DFT results

Task: estimate the DFT-LDA result for manganese incorporated on the copper sublattice in pyrite CuS2 (1 in 8).
Answer: electronic density of states near the Fermi level (within about 0.4 eV) 0.537 states/eV per atom, near-E_F spin polarization -10.52 %, net spin magnetisation per cell 1.938 μ_B and maximum site-projected spin moment 1.799 μ_B

Q: What does r2SCAN meta-GGA give for monoclinic zirconium tantalum niobium nitride (ZrTa2Nb3N6) (Pm, No. 6)?
A: The electronic density of states near the Fermi level (within about 0.4 eV) is 0.270 states/eV per atom.

Task: estimate the TPSS result for A15 Mo3Pt.
Answer: electronic density of states near the Fermi level (within about 0.4 eV) 0.993 states/eV per atom

Q: What does WC give for rhombohedral intermetallic PtCu4Al2 (R3m, No. 160)?
A: The electronic density of states near the Fermi level (within about 0.4 eV) is 0.343 states/eV per atom.

Q: What does optB88-vdW give for hexagonal actinium nitride (AcN) (P6_3mc, No. 186)?
A: The electronic density of states near the Fermi level (within about 0.4 eV) is 0.104 states/eV per atom.

Q: What does DFT (PBEsol) give for Pt substituting for Ni (site 1 of 3) in CoNi3Si4 (Pm) (1 in 12)?
A: The electronic density of states near the Fermi level (within about 0.4 eV) is 0.285 states/eV per atom.

Task: estimate the DFT (PBEsol) result for orthorhombic hafnium titanium nitride (HfTi2N3) (Immm, No. 71).
Answer: electronic density of states near the Fermi level (within about 0.4 eV) 0.396 states/eV per atom, orientationally averaged unscreened plasma frequency 7.106 eV, bulk resistivity × MFP, directional mean 7.188 10⁻¹⁶ Ω m² and alloy formation enthalpy from the Fm-3m parent compounds HfN and TiN 22.98 meV atom⁻¹

Task: estimate the r2SCAN meta-GGA result for a neutral vacant germanium site in tetragonal sodium aluminum germanide (NaAlGe) (P4/nmm, No. 129) (24-atom cell).
Answer: electronic density of states near the Fermi level (within about 0.4 eV) 0.171 states/eV per atom

Task: estimate the DFT (PBEsol) result for titanium incorporated on the scandium sublattice in C15 ScNi2 (1 in 8).
Answer: electronic density of states near the Fermi level (within about 0.4 eV) 0.865 states/eV per atom

Task: estimate the DFT-LDA result for double perovskite Ba2LiOsO6 (remark: doubtful).
Answer: electronic density of states near the Fermi level (within about 0.4 eV) 0.372 states/eV per atom

Task: estimate the r2SCAN+D3(BJ) result for lautite (CuAsS) (Pnma, No. 62).
Answer: electronic density of states near the Fermi level (within about 0.4 eV) 0.070 states/eV per atom

Q: What does r2SCAN meta-GGA give for cadmium incorporated on the iridium sublattice in tetragonal lanthanum iridium germanide (LaIrGe) (I4_1md, No. 109) (1 in 10)?
A: The electronic density of states near the Fermi level (within about 0.4 eV) is 0.612 states/eV per atom.

Task: estimate the r2SCAN meta-GGA result for cubic intermetallic Ca3Sr (Pm-3m, No. 221).
Answer: electronic density of states near the Fermi level (within about 0.4 eV) 1.110 states/eV per atom

Task: estimate the DFT (PBE) result for Li substituting for Mg in η-MgZn2 (P63/mmc) (25% Li).
Answer: electronic density of states near the Fermi level (within about 0.4 eV) 0.273 states/eV per atom

Task: estimate the r2SCAN+rVV10 result for monoclinic titanium vanadium oxide (TiV3O8) (C2/m, No. 12).
Answer: electronic density of states near the Fermi level (within about 0.4 eV) 0.423 states/eV per atom, near-E_F spin polarization 99.25 % and maximum site-projected spin moment 0.860 μ_B

Task: estimate the DFT (PBE) result for silicon incorporated on the beryllium sublattice (6-fold site) in C15b Be5Au (20% Si).
Answer: electronic density of states near the Fermi level (within about 0.4 eV) 0.271 states/eV per atom